DFT results

When a surface Ga atom (bonded to 3 O, and to N of the adsorbate; 1.2 Å below the adsorbate-free surface's top heavy atom) beside the adsorbed product of the step O-Ti(NMe2)3* + H2O → O-Ti(NMe2)2(OH)* + HNMe2 (earlier: Ti(NMe2)4 binds at O-H and loses NMe2 as HNMe2) on amorphous InGaZnO4 bearing 6.9 OH groups per square nanometer (surface coverage 0.86 nm⁻²) is calculated with r2SCAN ΔSCF on r2SCAN+rVV10 geometries (remark: its lab check passed, but had no case like this; one small patch, and a learned potential made the glass; the surface is metastable, as it has a lower form; the product may have lower forms), the Ga 2p3/2 core-level shift with respect to the substrate line is 0.27 eV, the Ga 2p3/2 core-level shift excluding final-state screening, relative to the same line of the substrate is 0.12 eV and the final-state contribution to the Ga 2p3/2 core-level shift relative to the substrate peak is 0.15 eV.
When a Ga atom (bonded to 3 C, and to N of the surface) of intact adsorbed GaMe3 on Si3N4(10-10) (β phase, NH2: 4.5 nm⁻², NH: 4.5 nm⁻²) (surface coverage 0.76 nm⁻²) is calculated with PBEsol ΔSCF on r2SCAN+rVV10 geometries (remark: not checked against measurements), the Ga 2p3/2 BE shift vs. Ga with 3 C neighbors in gaseous Me3Ga is -2.77 eV.